SiO2/Si(110), Si atom (bonded to 3 Si at 2.35 to 2.42 Å; 3.5 Å from the defect's centre; 6.8 Å into the Si from the other interface) at a Si vacancy (charge -2; 8.6 Å into the Si from the interface) in a stack; HSE06 hybrid DFT (remark: one small model of the interface); silicon partial atomic charge (IAO scheme, ground state): -0.15 e
HfO2/Si(001), Si atom (bonded to 1 O at 1.70 Å and 2 Si at 2.41 to 2.43 Å; 3.9 Å from the defect's centre; 0.3 Å into the Si from the interface) at an O vacancy with added H (charge +1; 1.7 Å into the amorphous HfO2 from the interface) in a stack; HSE06 hybrid DFT (remark: one small model of the interface; atoms move off their sites; the passivant doesn't stay bonded at the defect); silicon partial atomic charge (IAO scheme, ground state): 0.46 e